Computed values

slab model of the orthorhombic Pca21 ZrO2 (001) surface (free-standing, 6 cation layers), polar axis c, with 2 × (OH⁻ added on the positive face and H⁺ added on the negative face) per 27 Å² cell, faces named by its polarization as cut / HSE06 on r2SCAN+rVV10 geometries (remark: not checked against measurements; the film left that phase as it relaxed, and what it became depends on the search; sensitive to the arrangement of H) / vacuum-level shift on going from the negatively to the positively polarised face: 0.00 eV
slab model of the orthorhombic Pca21 Hf0.5Zr0.5O2 (111) surface (free-standing, 5 cation layers), polar c axis, layer-by-layer Hf/Zr ordering, 1 adsorbed NH3 per face per 45 Å² surface unit cell / r2SCAN+rVV10 (remark: not checked against measurements; sensitive to the arrangement of H) / vacuum-level shift on going from the negatively to the positively polarised face: -1.54 eV / ionisation energy minus that of the adsorbate-free film (taken from the bulk valence band edge, mean of both sides): -1.24 eV
a free-standing (111) film of 8 cation layers cut from polar orthorhombic (Pca21) HfO2, polar axis c, with 1 × (OH⁻ added on the positive face and H⁺ added on the negative face) per 45 Å² cell / r2SCAN on r2SCAN+rVV10 geometries (remark: not checked against measurements; sensitive to the arrangement of H) / vacuum-level shift on going from the negatively to the positively polarised face: 0.70 eV
free-standing wurtzite (P6_3mc) AlN(0001) slab with 6 cation layers, 2×2 supercell, 3 Cl⁻ adsorbed on the positive surface and as many H⁺ on the negative surface per 33 Å² cell / r2SCAN on r2SCAN+rVV10 geometries (remark: not checked against measurements; sensitive to the arrangement of H) / vacuum-level shift on going from the negatively to the positively polarised face: 4.46 eV